* TaAs [I41md], +1.8% shear strain between [110] and [001]: PBEsol energy relative to the unstrained cell 1.490 meV/atom, shear stress 1.541 GPa
* ZrNbNi₁₂Sb₂ [I4/mmm, tetragonal]: vdW-DF-cx (remark: doubtful: it includes the strain energy of another functional's geometry) formation energy -0.23 eV/atom
* Nb₃Fe₈Zn [P3m1, trigonal]: PET-OMat-S (machine-learned potential) (remark: not the ground state) shear modulus (Hill average) 80.64 GPa, Young's modulus (Hill average) 202.9 GPa, elastic constant C11 246.6 GPa, elastic constant C12 73.05 GPa, elastic constant C13 83.76 GPa, elastic constant C33 286.9 GPa
* CaCrRh₂ [P4/mmm, tetragonal], pressurized to 9 GPa: PBEsol volume 14.9 Å³/atom
* TaPt₄S₆Se₄ [P3m1, trigonal]: OFR2 density of states within about 0.4 eV of the Fermi level 0.201 states/eV per atom
* AgZnTe₂ [I4̄2d, tetragonal], uniaxially strained by +3% along [110], zero transverse strain: PBEsol density of states within about 0.2 eV of the Fermi level 0.650 states/eV per atom, energy relative to the unstrained cell 5.091 meV/atom, uniaxial stress, positive in tension 1.984 GPa
* Zn₃S₂Te [P6₃mc, hexagonal]: PBEsol volume 21.9 Å³/atom
* Pb₂CdSn₃S₆ [C2/m, monoclinic], ε_[100] = -3%, uniaxial: r2SCAN computed band gap 0.21 eV